DFT results

| Crystal | Symmetry | Theory | Result |
|---|---|---|---|
| chalcopyrite copper aluminum selenide | - | DFT (r2SCAN) | hole mass (harmonic mean over directions) 0.489 m_e; shear modulus (Hill average) 31.48 GPa; Young's modulus (Hill average) 82.42 GPa; elastic constant C11 97.18 GPa; elastic constant C12 56.77 GPa; elastic constant C13 59.87 GPa |
| Mo3Se3STe2 | Cm | rVV10 | hole mass (harmonic mean over directions) 1.066 m_e; shear modulus (Hill average) 28.93 GPa; Young's modulus (Hill average) 71.92 GPa; highest zone-centre vibration of the computed cell 365.6 cm⁻¹; energy of mixing from Mo3S4Te2 and Mo3Se4Te2 in the Cm structure 4.364 meV/atom; Poisson's ratio (Hill average) 0.243 |